Calculated properties

Task: estimate the r2SCAN result for WIn2N4 (4-3-11) in R-3.
Answer: γ_surf 1.46 J m-2

Q: What does r2SCAN give for Ir5Si11 in Im-3m?
A: The formation energy from the elements is -0.49 eV/atom.

Task: estimate the r2SCAN result for Zr10ON10 in P3.
Answer: formation energy from the elements -2.01 eV/atom

Task: estimate the r2SCAN result for GeAs2 in Pnnm.
Answer: D_calc 5.76 g/cc, ΔE vs. competing phases 210 meV per atom, cohesive energy Ec 3.06 eV/atom and N(EF) 0.32 per eV per atom

Q: What does r2SCAN give for CsKSr2Mg8Al6Si2N16 in P2/m?
A: The compression modulus is 122 GPa.

Q: What does r2SCAN give for In2NiLa in Cmcm?
A: The magnetization M is 0.00 μB/atom.

Task: estimate the r2SCAN+U result for YNiWO6 in Pna21.
Answer: shear modulus 90 GPa and tensile modulus 230 GPa

Q: What does the study of doping limits (r2SCAN, against HSE06's band edges) give for Zn2GeO4 in R-3?
A: The E_CBM − E_pin for n-type doping is -0.85 eV and the p-type pinning level E_pin − E_VBM is 1.38 eV.